formula	symmetry	system	theory	result
PbAl2S4	Cccm, no. 66	-	an optimally tuned hybrid (PBE-based, with a spin-orbit correction)	computed Eg^dir − Eg (optimally tuned hybrid) 0.02 eV
CdZnP4	P41, no. 76	-	HSEsol	computed smallest direct band-gap energy Eg,dir 2.20 eV; computed Eg^SOC 2.07 eV; D_calc 3.98 g/cm3; formation energy with respect to competing phases 14 meV atom⁻¹
Hf6ON2	P-31m, no. 162	-	Eliashberg theory (on r2SCAN's linear response, with PBEsol's spin-orbit correction)	intrinsic coherence length ξ0 (r²SCAN, SOC-corrected where applicable) 50 nm; electron–phonon coupling constant times mean square phonon energy (r2SCAN, including any spin–orbit correction) 559 meV²; ωln 19.4 meV
Na2AuSb	Cmcm, no. 63	-	r2SCAN+rVV10	computed smallest direct band-gap energy Eg,dir 0.57 eV
Ca2WO5	P21, no. 4	temperature: 300	r2SCAN+U	c-axis lattice thermal conductivity at 300 K from the Boltzmann transport equation with r2SCAN+U 2.16 W/mK
mercury indium sulfide thiospinel	-	-	r2SCAN+rVV10	shear modulus 22 GPa; E 61 GPa
HfSi2O3N2	Pbam, no. 55	-	r2SCAN meta-GGA	E_f -2.40 eV atom⁻¹
CsTi6Ge6Te6	Fmmm	-	r2SCAN meta-GGA	net magnetization 0.00 Bohr magnetons per atom